Calculated properties

With WC, we obtain for PtPdAuCd (P2/m) a D(E) averaged from about 0.2 eV below to about 0.2 eV above EF of 0.489 states/eV per atom and a mean Fermi speed of 5.876 10⁵ m/s. With HSE06@PBE, we obtain for HfSn₃O₈ (Pmmm) a calculated VBM–CBM gap of 3.05 eV. With PBE, we obtain for ZrTi₂N₃ (Immm) (+1% biaxial strain in the (010) plane) a unit cell dimension a of 3.123 Å, a b-axis lattice constant of 4.371 Å, a c-axis length of 9.380 Å, a theoretical density of 5.938 g cm⁻³, a ⟨dNN⟩ of 2.148 Å and a d_min(Zr–first shell) of 2.186 Å. Calculations on Al₄B₄N₄As₃P (P6̄m2) (+4.5% biaxial strain in the (0001) plane, other dimensions held) with r2SCAN+D3(BJ)-ATM yield a strain energy of 98.12 meV per atom and a mean in-plane normal stress in the tension-positive convention of 20.09 GPa. With r2SCAN, we obtain for Mg₃ZnO₄ (P4/mmm) (at 10 GPa) a calculated smallest direct gap of 4.756 eV. With SevenNet-0 (machine-learned potential), we obtain for calcium titanium sulfide (P4mm) a c11 of 56.87 GPa, a c12 of 29.77 GPa, a c13 of 23.37 GPa, a c33 of 56.23 GPa and a c44 of -96.43 GPa. With PBE, we obtain for LiMgGa2Ge2 (P3m1) a D(E) averaged from about 0.2 eV below to about 0.2 eV above EF of 0.289 states/eV per atom. Calculations on strontium aluminum tantalate (P4/mmm) with MACE-MPA-0 (machine-learned potential) yield an E_form of -3.17 eV/atom.